Q: What does PET-OMAD-S (machine-learned potential) give for chalcopyrite magnesium silicon diphosphide?
A: The formation energy per atom is -0.41 eV/atom.

Q: What does r2SCAN50 give for rubidium tantalate in Pm-3m, cubic (lattice parameters set to KTaO3 values)?
A: The calculated E_gap is 6.69 eV.

Task: estimate the rVV10 result for elemental nitrogen in C2/c, monoclinic (pressure: 2 GPa).
Answer: cell length a 5.736 Å, c-axis length 6.523 Å, calculated density 1.473 g/cc, mean nearest-neighbor separation 1.103 Å, shortest center-to-vertex distance in the N coordination polyhedron 1.103 Å and maximum distance from N to its first-shell neighbors 1.103 Å
Experiment gives N2 (solid) at ambient pressure a density of 1.03 g/cm³.

Task: estimate the rSCAN result for Cd3ZnTe2S2 in Pmm2 (remark: doubtful: it includes the strain energy of another functional's geometry).
Answer: formation energy per atom -0.65 eV/atom

Task: estimate the DFT-LDA result for Zr2MoAu in Fm-3m.
Answer: atomic volume 18.1 Å^3/atom

Task: estimate the hybrid DFT (HSE06) result for TiPd2 in I4/mmm, tetragonal (-3% uniaxial deformation along [001]).
Answer: DOS near EF (about ±0.2 eV) 0.475 states/eV per atom, mean Fermi velocity ⟨vF⟩ 3.878 10⁵ m/s, energy difference ΔE with respect to the unstrained lattice 5.948 meV per atom and axial stress under uniaxial loading (tensile positive) -4.234 GPa

Task: estimate the DFT (r2SCAN) result for CsRbLi2S2 in P4mm, tetragonal.
Answer: calculated smallest direct gap 3.369 eV

Task: estimate the DFT (r2SCAN) result for Pt6MgAl in Fm-3m, cubic (remark: without LO-TO splitting).
Answer: maximum zone-center phonon frequency (no LO-TO splitting) 284 1/cm